Computed values

amorphous oxide of In and Ga in the atomic ratio 1:1, In atom (bonded to 5 O; 3.71 Å from the defect) at interstitial H (charge -1; as a hydroxyl; nearest metals Ga at 2.4 Å, In at 2.7 Å, In at 2.8 Å, Ga at 3.0 Å and Ga at 3.1 Å) by HSE06 on r²SCAN geometries (remark: such values missed their lab check, which had only other elements; a learned potential made the glass; it may ionize in a larger cell; metals trap two of the electrons, and in HSE06 such forms are almost never as stable as charge +1) → ¹¹⁵In C_Q 267 MHz